{"compound": "Th6Mn23-type Fe23Zr6", "system": "(100) surface, outermost layer 4 Fe, subsurface 4 Fe and Zr", "method": "r²SCAN", "work function [eV]": 3.99}
{"compound": "Bi3In3Sr2", "space_group": "Pmmm, orthorhombic", "system": "(001) surface, outermost layer InBi, subsurface In", "method": "r2SCAN+rVV10", "work function [eV]": 4.39}
{"compound": "La2NiCuGe4", "space_group": "Amm2", "system": "(001) surface, ending in half a plane of Ge over La", "method": "r²SCAN", "work function [eV]": 4.20}
{"compound": "Zr4Co2In4Sn", "space_group": "P2/m", "system": "(001) surface, ending in ZrIn over In", "method": "r²SCAN", "work function [eV]": 3.97}
{"compound": "YbAu4", "space_group": "I4/m", "system": "(110) surface, ending in Au over Au and Yb", "method": "r²SCAN", "work function [eV]": 4.96}
{"compound": "B6Gd", "space_group": "Pm-3m, cubic", "system": "(100) surface, outermost layer a half layer of Gd, subsurface B", "lab value": "B6Gd (Pm-3m): work function 2.78 eV (thermionic)", "method": "r²SCAN", "work function [eV]": 4.30}
{"compound": "CuDySi", "space_group": "P6_3/mmc, hexagonal", "system": "(10-12) surface, outermost layer CuSi, subsurface 2 Dy", "method": "r²SCAN", "work function [eV]": 3.22}
{"compound": "ThCr2Si2-type Co2LaP2", "system": "(101) surface, outermost layer P, subsurface Co", "method": "r²SCAN", "work function [eV]": 4.52}
{"compound": "Ga2Ni6Y3", "space_group": "Im-3m, cubic", "system": "(211) surface, outermost layer Ga (out of Ni6Ga2), subsurface 2 Y, 2 Ni (out of 3 Ni) and 2 Ga", "method": "r²SCAN", "work function [eV]": 3.71}
{"compound": "AuCuSc", "space_group": "I4mm, tetragonal", "system": "(101) surface, outermost layer Sc, subsurface Au", "method": "r²SCAN", "work function [eV]": 3.08}
{"compound": "HgIn4SeTe2", "space_group": "P2/m, monoclinic", "system": "(100) surface, outermost layer 2 In, subsurface 2 Te", "method": "r2SCAN+rVV10", "work function [eV]": 4.26}
{"compound": "AuN4Sr8", "space_group": "R-3m, rhombohedral", "system": "(0001) surface, outermost layer 4 Sr, subsurface 4 N", "method": "r2SCAN+rVV10", "work function [eV]": 3.35}
{"compound": "AlNPr3", "space_group": "Pm-3m, cubic", "system": "(111) surface, outermost layer N, subsurface Pr3Al", "method": "r2SCAN+rVV10", "work function [eV]": 3.76}
{"compound": "GdAl2", "space_group": "Fd-3m", "system": "(100) surface, ending in half a plane of Al over Gd", "method": "r²SCAN", "work function [eV]": 3.45}
{"compound": "Al2Ga4La3", "space_group": "C2/m, monoclinic", "system": "(100) surface, outermost layer a half layer of La, subsurface Ga", "method": "r²SCAN", "work function [eV]": 3.21}
{"compound": "La2PdPtZn4", "space_group": "Amm2, orthorhombic", "system": "(100) surface, outermost layer a half layer of Zn, subsurface LaPt", "method": "r²SCAN", "work function [eV]": 3.45}
{"compound": "GePd5", "space_group": "C2/m, monoclinic", "system": "(11-2) surface, outermost layer 2 Pd, subsurface PdGe", "method": "r²SCAN", "work function [eV]": 4.96}
{"compound": "PrCo2B2C", "space_group": "I4/mmm", "system": "(101) surface, ending in half a plane of Pr over Co", "method": "r²SCAN", "work function [eV]": 2.30}
{"compound": "Ni3PtSi4", "space_group": "Pm", "system": "(100) surface, ending in Si over NiPt, Si and Si", "method": "r²SCAN", "work function [eV]": 5.00}
{"compound": "La7Pt3", "space_group": "P6_3mc, hexagonal", "system": "(10-11) surface, outermost layer Pt, subsurface 2 La", "method": "r²SCAN", "work function [eV]": 2.74}
{"compound": "NiAs-type AlAs", "space_group": "P6_3/mmc, hexagonal", "system": "(10-11) surface, outermost layer a half layer of Al, subsurface As", "method": "r²SCAN", "work function [eV]": 5.04}
{"compound": "B2BaIr2", "space_group": "I4/mmm, tetragonal", "system": "(001) surface, outermost layer a half layer of Ba, subsurface B", "method": "r²SCAN", "work function [eV]": 2.16}
{"compound": "Al4IrNiSc2", "space_group": "Amm2, orthorhombic", "system": "(100) surface, outermost layer a half layer of Al, subsurface ScNi", "method": "r²SCAN", "work function [eV]": 4.02}
{"compound": "AgSeY2", "space_group": "Cmcm, orthorhombic", "system": "(001) surface, outermost layer AgSeY2, subsurface AgSeY2", "method": "r²SCAN", "work function [eV]": 3.05}
{"compound": "CuGe2Zr", "space_group": "P4/nmm, tetragonal", "system": "(001) surface, outermost layer 2 Ge, subsurface Zr", "method": "r²SCAN", "work function [eV]": 5.13}
{"compound": "orthorhombic Ge3Ru2", "system": "(100) surface, outermost layer Ge, subsurface Ge and Ru", "method": "r²SCAN", "work function [eV]": 4.77}
{"compound": "MoB3", "space_group": "R-3m", "system": "(01-12) surface, ending in half a plane of B over MoB2", "method": "r²SCAN", "work function [eV]": 5.37}
{"compound": "La5Cu5O13", "space_group": "P4/m", "system": "(210) surface, ending in O over LaCuO2", "method": "r²SCAN", "work function [eV]": 5.15}
{"compound": "Al2Ba3SiSn", "space_group": "Imm2, orthorhombic", "system": "(101) surface, outermost layer Ba, subsurface Si", "method": "r²SCAN", "work function [eV]": 2.06}
{"compound": "HfIr3", "space_group": "Pm-3m, cubic", "system": "(110) surface, outermost layer a half layer of Ir, subsurface HfIr", "method": "r²SCAN", "work function [eV]": 4.48}
{"compound": "Al2Ni4ScZr", "space_group": "P-6m2, hexagonal", "system": "(10-11) surface, outermost layer a half layer of Al, subsurface Zr", "method": "r²SCAN", "work function [eV]": 3.62}
{"compound": "Ir4Ge5", "space_group": "P-4c2", "system": "(104) surface, ending in Ge over 2 Ge", "method": "r²SCAN", "work function [eV]": 4.67}